DFT results

According to r2SCAN+rVV10, the reaction Ge-O + CH3OH → Ge-OCH3 + H-O of one molecule with one Ge-O bond in GeO<sub>2</sub> in non-crystalline form (at one 1.74 Å bond picked as typical, with the attacked Ge bonded to 4 O, and the leaving O to 2 Ge at an angle of 126° to the bond, in the product) (remark: a learned potential made the glass) has a Ge(attacked)–O(leaving) distance of 3.05 Å, a distance between the attacked Ge and the O of the molecule of 1.76 Å, an O(molecule)–H(transferred) distance of 3.44 Å and a r(leaving O···transferred H) of 0.98 Å.

According to DD-r2SCAN, the antimony vacancy in zinc-blende gallium antimonide [F-43m, cubic] (net spin 1 μB at charge 0 and 0 μB at charge -1) (remark: one charge is never the lowest (negative U); the same atoms are lower as another defect; one vibration describes it poorly; such barriers missed their lab check, and real ones can be far lower) has a classical electron capture barrier at charge 0 from the configuration coordinate diagram of 0.07 eV.

At the BEEF-vdW on rescaled rev-vdW-DF2 geometries level, one niobium atom incorporated on the silicon sublattice in the outermost plane of the silicon-terminated (10-12) face of TaSi<sub>2</sub> (remark: the same calculation in rev-vdW-DF2 missed its lab check on pure metals) shows a substitutional formation energy E<sub>form</sub> (Nb supplied by solid niobium, Si removed to solid silicon) of 1.73 eV and a segregation energy relative to the equivalent site 4.2 Å below the surface (negative if this site is favored) of -0.14 eV.

At the r2SCAN level, diffusion of the pair of substitutional Ge and a vacancy on Si sites in bulk C11b WSi2 (remark: not checked against measurements) shows an E<sub>m</sub> of 0.82 eV.

According to HSE06 ΔSCF on r2SCAN+rVV10 geometries, a C atom (bonded to 2 H, C and Ru) of intact adsorbed RuCpEt(CO)2 on ZrO<sub>2</sub>(-111) (monoclinic, hydroxylated, bridging OH at 4.5 nm⁻²) (coverage 0.75 per nm²) (remark: its lab check passed, but had no case like this) has a C 1s BE (vs. E<sub>vac</sub> of the adsorbate-free surface, one-point calibration to experiment) of 289.28 eV.

According to ωB97X-D3(BJ), the reactant complex of the gas-phase oxidative addition CuCp + SiH2Cl2 → CuH(SiHCl2)Cp (singlet) has an entropy relative to the separated reactants at 298 K and 1 bar of -143.7 J/(mol K), a bond length d_Cu–Cl of the additional bond between the two reacting species of 2.23 Å, a Mayer bond order of the additional Cu–Cl bond between the two reactants of 0.47 and a net Hirshfeld charge on the first reactant moiety of -0.06 e.

At the r2SCAN with a full core hole level, an O atom (neighbours Zn at 1.91 Å (which has 4 O), Zn at 1.91 Å (4 O), In at 2.05 Å (6 O)) in amorphous In-Zn-O with In:Zn = 1:3 (defect-free, quenched sample 6, 1 eV broadening, energy scale calibrated to ZnO's measured peak) (remark: not checked against measurements; a learned potential made the glass) shows a peak absorption cross section at the oxygen K edge (1st peak out of 2) of 0.64 Mb and an O K-edge XAS intensity at the top of peak 2 of 2 (as a cross section) of 0.87 Mb.

At the optB88-vdW//rev-vdW-DF2 level, the dissociation of adsorbed BH<sub>3</sub> into adsorbed BH<sub>2</sub> and H on Rh(100) (remark: the same calculation in rev-vdW-DF2 missed its lab check) shows a forward barrier E<sub>a</sub>,fwd, referenced to the adsorbed reactant of 0.06 eV and a transition-state energy referenced to the vapour-phase reactant of -2.49 eV.

At the LAK on r2SCAN geometries level, an O atom (bonded to 1 In and 2 Ga at 1.84 to 2.26 Å) in amorphous In-Ga-O with In:Ga = 1:5 (defect-free, quenched sample 3) (remark: such values missed their lab check; a learned potential made the glass) shows a C_Q(¹⁷O) of 5.74 MHz.

According to ωB97X-D3(BJ), gas-phase abstraction from SnCl<sub>2</sub> by CH<sub>3</sub> to form SnCl and CH<sub>3</sub>Cl has an activation entropy ΔS‡ at 298 K and 1 bar for the doublet pathway from isolated reactants of -118.5 J/(mol K) and a ZPE correction to the doublet barrier height measured from the isolated reactants of 11.8 kJ/mol.

At the ωB97X-D3(BJ) level, the reactant complex of the gas-phase protolysis Hf(OH)2I2 + H2O → Hf(OH)3I + HI (singlet) shows a H–I separation for the bond created by the reaction of 2.83 Å and a Mayer bond order of the new H–I bond made by the reaction of 0.03.

According to LAK on r2SCAN geometries, an O atom (bonded to 2 In, 1 Ga and 1 Zn at 1.93 to 2.20 Å) in amorphous mixed oxide of indium, gallium and zinc in the atomic proportions 2:1:2 (defect-free, quenched sample 7) (remark: such values missed their lab check; a learned potential made the glass) has a C_Q(¹⁷O) of -3.17 MHz.

According to optB88-vdW on rev-vdW-DF2 geometries, an ordered monolayer of the carboxylic acid C11H5F17O2 (R-COOH → RCOO* + ½ H2, R = 1H,1H,2H,2H-perfluorodecyl) on bare Ir(111) (3.14 molecules per nm², 2 per cell) (remark: not checked against measurements; noisy by about 0.05 eV) has a φ (uncoated substrate) of 5.78 eV.

According to PBEsol, the band of the N-C stretch of CH2 bonded to C and N (mixed with the C-C stretch of CH3 bonded to C; the lower in wavenumber of 2 such; one mode per cell) at the reacting site after the step Si-H* + Hf(NEtMe)4 → Si-Hf(NEtMe)3* + HNEtMe on (2×1)-reconstructed Si<sub>0.5</sub>Ge<sub>0.5</sub>(100) surface with each dimer atom capped by a single H (1.2 nm² cell) (remark: one random arrangement of the alloy; the product may have lower forms) has an average bond length for the stretching mode of 1.454 Å.

At the B3LYP-D4/C-PCM with 12 explicit outer waters level, V(NH<sub>3</sub>)(H<sub>2</sub>O)<sub>5</sub>²⁺ (aq) (octahedral, quartet) shows an average V–N(NH₃) bond distance of 2.201 Å, a ⟨r(V–OH2)⟩ of 2.175 Å, a number of hydrogen bonds accepted from the solute by outer-shell water molecules of 10 and a H-bond count with outer waters (solute as acceptor) of 2.

According to rev-vdW-DF2, the band of the symmetric C-H stretch of CH2 bonded to Al and C (one mode per cell) at the reacting site after the step O-H* + AlEt3 → O-AlEt2* + C2H6 on hydroxylated m-HfO<sub>2</sub>(-111) with 2.3 terminal and 2.3 bridging OH groups per nm² (1.3 nm² cell) (remark: such values missed their lab check in r2SCAN+rVV10; the product may have lower forms) has a harmonic frequency of 2904 cm-1.